First-principles data

Within DFT-PBEsol, the (10-10) surface plane of La6RhCo2 [P-31m] (slab thickness = 12.1 Å) is found to have a calculated band gap Eg of 0.00 eV.
Within DFT (r2SCAN), the point defect Ni_Rh in Mg4IrRhSn2 [P-6m2] (1 out of 4) is found to have an a-axis lattice constant of 4.524 Å, a cell parameter along the c axis of 8.603 Å, a mean dopant-site bond length (CN = 11) of 2.862 Å and a relative change in volume per atom of -0.565 %.
The (11-20) surface plane of TaSnSe2 [P-6m2] (slab thickness = 8.5 Å) was studied in r2SCAN-L, where its mean density of states in a window of roughly ±0.2 eV centred on EF equals 0.360 states/eV per atom.
The point defect Cd_Zn (8-fold site) in Ca2Ag4Zn3Al [C222] (1 out of 9) was studied in WC (remark: doubtful: it includes the strain energy of another functional's geometry), where its substitution energy equals 0.07 eV.